Computed values

r²SCAN+rVV10 run on amorphous SiO2 with 4.1 OH per nm², etch step (*O)SiF3 + HF(g) + H2O(g) → *OH + H2O(g) + SiF4(g) (HF breaking the last Si-O back bond, with H2O as the proton's relay; once the site has reacted with 2 HF), at a site where one Si atom starts bonded to F at 1.56, F at 1.57, F at 1.57, O at 1.60 Å, 1.45 nm² cell (remark: one patch of a glass that a learned potential made; one site of one small amorphous model; the surface is metastable, as it has a lower form) finished: zero-point correction to the co-adsorption energy of both molecules before reaction = 0.18 eV, ΔZPE of reaction (separated reactants → separated products) = 0.08 eV